- iron(II) selenate (FeSeO4) in No. 62: r²SCAN+U calculated band gap 2.08 eV
- CaSc4 in I4/mmm: r2SCAN plasma frequency 1.83 eV, rms Fermi velocity 2.82 ×10⁵ m/s, resistivity times mean free path 43.6 ×10⁻¹⁶ Ω m², lowest plasma frequency 0.41 eV, highest plasma frequency 2.22 eV, resistivity times mean free path along best axis 29.6 ×10⁻¹⁶ Ω m²
- LaNiAgGe2 in I-4m2: r2SCAN plasma frequency 4.90 eV, rms Fermi velocity 6.41 ×10⁵ m/s, resistivity times mean free path 13.5 ×10⁻¹⁶ Ω m², lowest plasma frequency 4.27 eV, highest plasma frequency 5.97 eV, resistivity times mean free path along best axis 9.60 ×10⁻¹⁶ Ω m²
- HfCuGaGe in P4/nmm: r2SCAN volume 16.1 Å³/atom